Computed values

- HfSiO4 (space group I41/amd), vacancy of Hf next to interstitial H, charge 0, spin 1/2, about C1 symmetry, nucleus: O with 1 Si at 1.63 Å and 2 Hf at 2.11 to 2.29 Å, 2.82 Å from the atom with the most spin: HSE06 hybrid DFT (remark: this charge is never the stable one) smallest-magnitude principal value of the ¹⁷O hyperfine tensor -0.01 MHz, oxygen-17 hyperfine interaction tensor eigenvalue with the middle absolute value -0.11 MHz, principal component of A(¹⁷O) with the largest absolute value -12.7 MHz, core contribution to the ¹⁷O Fermi contact term 3.21 MHz
- wurtzite ZnO, Cu dopant on a Zn site (Cu$_\text{Zn}$), charge +1, spin 1, about C1 symmetry, nucleus: O with 1 Cu at 1.89 Å and 3 Zn at 2.03 to 2.04 Å, 1.89 Å from the atom with the most spin, mean of 2 alike: HSE06 hybrid DFT smallest-magnitude principal value of the ¹⁷O hyperfine tensor -1.36 MHz, oxygen-17 hyperfine interaction tensor eigenvalue with the middle absolute value -6.91 MHz, principal component of A(¹⁷O) with the largest absolute value -64.2 MHz, core contribution to the ¹⁷O Fermi contact term 19.1 MHz
- alpha-Al2O3 (space group R-3c), interstitial H next to interstitial H, charge -1, spin 1/2, about C1 symmetry, nucleus: O with 4 Al at 1.86 to 1.95 Å and 1 H at 2.03 Å, 2.03 Å from the atom with the most spin: HSE06 hybrid DFT (remark: this charge is never the stable one) smallest-magnitude principal value of the ¹⁷O hyperfine tensor -29.8 MHz, oxygen-17 hyperfine interaction tensor eigenvalue with the middle absolute value -29.8 MHz, principal component of A(¹⁷O) with the largest absolute value -57.8 MHz, core contribution to the ¹⁷O Fermi contact term 6.87 MHz
- α-quartz SiO$_{2}$, P dopant on a Si site (P$_\text{Si}$), charge 0, spin 1/2, about C2 symmetry, nucleus: O with 1 Si at 1.62 Å and 1 P at 1.67 Å, 1.67 Å from the atom with the most spin, mean of 2 alike: HSE06 hybrid DFT (remark: this charge is never the stable one) smallest-magnitude principal value of the ¹⁷O hyperfine tensor -113 MHz, oxygen-17 hyperfine interaction tensor eigenvalue with the middle absolute value -115 MHz, principal component of A(¹⁷O) with the largest absolute value -202 MHz, core contribution to the ¹⁷O Fermi contact term 21.7 MHz
- monoclinic HfO$_{2}$, As dopant on an O site (As$_\text{O}$), charge +2, spin 1/2, on the O site with 3 Hf at a mean 2.08 Å, about C1 symmetry, nucleus: O with 3 Hf at 2.03 to 2.14 Å, 2.67 Å from the atom with the most spin: HSE06 hybrid DFT (remark: this charge is never the stable one) smallest-magnitude principal value of the ¹⁷O hyperfine tensor -8.54 MHz, oxygen-17 hyperfine interaction tensor eigenvalue with the middle absolute value -8.70 MHz, principal component of A(¹⁷O) with the largest absolute value -27.8 MHz, core contribution to the ¹⁷O Fermi contact term 5.12 MHz
- HfZrO$_{4}$ (space group Pc), oxygen divacancy (Va$_\text{O}$–Va$_\text{O}$), polar orthorhombic phase, Hf and Zr in alternate (001) planes, charge +1, spin 1/2, on the O site with 1 Hf and 2 Zr at a mean 2.11 Å and the O site with 2 Hf and 2 Zr at a mean 2.19 Å, about C1 symmetry, nucleus: O with 2 Zr at 2.14 to 2.15 Å and 2 Hf at 2.15 to 2.29 Å, 2.14 Å from the atom with the most spin: HSE06 hybrid DFT smallest-magnitude principal value of the ¹⁷O hyperfine tensor -10.4 MHz, oxygen-17 hyperfine interaction tensor eigenvalue with the middle absolute value -10.4 MHz, principal component of A(¹⁷O) with the largest absolute value -16.2 MHz, core contribution to the ¹⁷O Fermi contact term 1.31 MHz
- InGaZnO$_{4}$ (space group P2/m), O–Si defect pair (O$_\text{i}$–Si$_\text{Ga}$), Ga and Zn ordered in rows, charge 0, spin 1/2, about C1 symmetry, nucleus: O with 2 Ga at 1.86 to 2.10 Å and 2 Zn at 1.93 to 2.01 Å, 4.61 Å from the atom with the most spin: HSE06 hybrid DFT (remark: this charge is never the stable one) smallest-magnitude principal value of the ¹⁷O hyperfine tensor -4.06 MHz, oxygen-17 hyperfine interaction tensor eigenvalue with the middle absolute value -4.08 MHz, principal component of A(¹⁷O) with the largest absolute value -16.3 MHz, core contribution to the ¹⁷O Fermi contact term 3.26 MHz
- rutile TiO2 (space group P42/mnm), Al on Ti's site next to a vacancy of O, charge 0, spin 1/2, about C1 symmetry, nucleus: O with 2 Ti at 1.81 to 2.08 Å and 1 Al at 1.86 Å, 2.08 Å from the atom with the most spin: HSE06 hybrid DFT smallest-magnitude principal value of the ¹⁷O hyperfine tensor 1.40 MHz, oxygen-17 hyperfine interaction tensor eigenvalue with the middle absolute value 4.51 MHz, principal component of A(¹⁷O) with the largest absolute value 5.12 MHz, core contribution to the ¹⁷O Fermi contact term -0.54 MHz
- Si$_{2}$N$_{2}$O (space group Cmc2$_{1}$), vacancy–O defect pair (Va$_\text{Si}$–O$_\text{N}$), charge 0, spin 1/2, about C1 symmetry, nucleus: O with 2 Si at 1.62 to 1.64 Å, 2.73 Å from the atom with the most spin: HSE06 hybrid DFT smallest-magnitude principal value of the ¹⁷O hyperfine tensor -12.2 MHz, oxygen-17 hyperfine interaction tensor eigenvalue with the middle absolute value -12.4 MHz, principal component of A(¹⁷O) with the largest absolute value -19.6 MHz, core contribution to the ¹⁷O Fermi contact term 1.49 MHz
- tetragonal GeO$_{2}$, vacant Ge site (Va$_\text{Ge}$), charge -2, spin 1, about Ci symmetry, nucleus: O with 2 Ge at 1.90 Å, with the most spin, mean of 2 alike: HSE06 hybrid DFT smallest-magnitude principal value of the ¹⁷O hyperfine tensor 37.4 MHz, oxygen-17 hyperfine interaction tensor eigenvalue with the middle absolute value 39.3 MHz, principal component of A(¹⁷O) with the largest absolute value -161 MHz, core contribution to the ¹⁷O Fermi contact term 56.4 MHz
- monoclinic ZrO$_{2}$ (space group P2$_{1}$/c), O–H defect pair (O$_\text{i}$–H$_\text{i}$), charge 0, spin 1/2, about C1 symmetry, nucleus: O with 1 H at 0.97 Å and 3 Zr at 2.28 to 2.40 Å, part of the defect, 2.04 Å from the atom with the most spin: HSE06 hybrid DFT (remark: this charge is never the stable one) smallest-magnitude principal value of the ¹⁷O hyperfine tensor -34.4 MHz, oxygen-17 hyperfine interaction tensor eigenvalue with the middle absolute value -35.9 MHz, principal component of A(¹⁷O) with the largest absolute value -164 MHz, core contribution to the ¹⁷O Fermi contact term 36.0 MHz
- bixbyite In$_{2}$O$_{3}$, native O interstitial (O$_\text{i}$), charge -1, spin 1/2, about C1 symmetry, nucleus: O with 4 In at 2.10 to 2.42 Å and 1 O at 2.23 Å, 2.23 Å from the atom with the most spin: HSE06 hybrid DFT (remark: this charge is never the stable one) smallest-magnitude principal value of the ¹⁷O hyperfine tensor -29.4 MHz, oxygen-17 hyperfine interaction tensor eigenvalue with the middle absolute value -29.8 MHz, principal component of A(¹⁷O) with the largest absolute value -159 MHz, core contribution to the ¹⁷O Fermi contact term 37.1 MHz
- β-Ga$_{2}$O$_{3}$, interstitial N (N$_\text{i}$), charge +1, spin 1, about Cs symmetry, nucleus: O with 1 N at 1.22 Å and 1 Ga at 2.01 Å, 1.22 Å from the atom with the most spin: HSE06 hybrid DFT smallest-magnitude principal value of the ¹⁷O hyperfine tensor 28.1 MHz, oxygen-17 hyperfine interaction tensor eigenvalue with the middle absolute value -45.3 MHz, principal component of A(¹⁷O) with the largest absolute value -78.2 MHz, core contribution to the ¹⁷O Fermi contact term 48.3 MHz